r2SCAN run on rhombohedral Bi3NiLa4S [R3m], (01-18)-oriented surface finished: Ead (intact H2, r2SCAN) = -0.82 eV
a learned potential, on a structure that the potential relaxed and DFT didn't run on NaMgZn2InS5 [P21/m] finished: MLIP-relaxed volume (no DFT relaxation) = 19.69 Å^3/atom, ΔEf with both energy and relaxation from an ML potential instead of DFT = -1.160 eV atom⁻¹, energy relative to competing phases from a machine-learning potential, on a geometry optimized with the potential but not with DFT = 37 meV/atom
r2SCAN run on tetragonal CuPdFe2 [P4mm] finished: calculated density = 9.19 g cm⁻³, decomposition energy ΔEd (compound minus competing phases) = 69 meV/atom, cohesive energy per atom = 4.35 eV atom⁻¹, density of states at the Fermi energy = 0.93 per eV per atom
r2SCANh run on cubic Pa2Ba2O7 [Fd-3m] finished: net magnetic moment μ = 0.00 μB/atom
r2SCAN run on double perovskite tricalcium tungstate finished: shear modulus of elasticity = 70 GPa, E = 177 GPa
r2SCAN+rVV10 run on monoclinic LiB4N4 [C2/m] finished: net magnetic moment μ = 0.00 μB/atom
r2SCAN run on triclinic Ta4NiMg3Bi2La2Sr4O24 [P-1] finished: calculated density = 7.52 g cm⁻³, cohesive energy per atom = 6.20 eV atom⁻¹
HSE06 run on Cu6GeSi2S9 [Cc] finished: calculated band-gap energy = 1.74 eV
r2SCAN run on orthorhombic BeNiW [Imma], (121)-oriented surface, nonmagnetic calculation finished: γ_surf = 3.17 J/m2
RPA, on RPBE's structures run on tetragonal BiZnTi2 [I4/mmm], (001)-oriented surface, sites: 1 finished: H adsorption energy (RPA) = -0.76 eV, adsorption energy of OH in the random phase approximation = -1.28 eV, atomic hydrogen adsorption energy minus OH adsorption energy within the random-phase approximation (RPA) = 0.53 eV
r2SCAN+U run on La4FeGa3O12 [R-3c] finished: site magnetic moment (max.) = 3.98 μB, spontaneous magnetization = 0.00 T, lowest energy among non-FM spin configurations, referenced to FM = -1 meV per magnetic atom
HSE06 run on BaLuAgSe3 [Cmcm] finished: calculated minimum vertical gap between the valence and conduction bands = 2.39 eV